DFT results

When TaI5/Si2Cl6/H2 thermal ALD of TaSi2 (dosed in that order) on Si-terminated TaSi2(10-12) (doses: 10 Pa for 2 s then 100 Pa for 10 s then 100 Pa for 10 s, with 5 s purges) is calculated with a mean-field microkinetic model on RPBE//rev-vdW-DF2 (worse than guessing on published processes) (remark: this model missed its lab check; growth from the precursor alone may be false; etching; that may be false, as this functional puts deposition too far uphill), the net Si GPC at 300 °C is -0.93 atoms/nm² and the net Ta GPC at 300 °C is -0.46 atoms/nm². When thermal ALD of TiSi2 with TiCl4 precursor followed by SiH2Cl2 co-reactant on TiSi2(021) (C49 phase, Si termination, a < c < b) (doses: 10 Pa for 2 s then 100 Pa for 10 s, with 5 s purges) is calculated with a mean-field microkinetic model on optB88-vdW//rev-vdW-DF2 (worse than guessing on published processes) (remark: this model missed its lab check; saturation is unsure, as dense layers rebuild the surface; etching; that may be false, as this functional puts deposition too far uphill), the net Si GPC at 400 °C is -0.57 atoms/nm² and the net Ti GPC at 400 °C is -0.29 atoms/nm². We ran a mean-field microkinetic model on r2SCAN+rVV10//rev-vdW-DF2 (worse than guessing on published processes) on thermal ALD of WSi2 on Si-terminated tetragonal WSi2(112) from W(C6H6)2, then SiH3CH3 (doses: 10 Pa for 2 s then 100 Pa for 10 s, with 5 s purges) (remark: this model missed its lab check; the model has no sink for the precursor's carbon, so any that stays limits growth; saturation is unsure, as dense layers rebuild the surface; no growth of WSi2, with solid SiC favoured; that may be false, as this functional puts deposition too far uphill; the lack of growth may be false, as a ligand can't leave in the model) and found that its net Si GPC at 200 °C is 0.00 atoms/nm² and its net W GPC at 200 °C is 0.00 atoms/nm².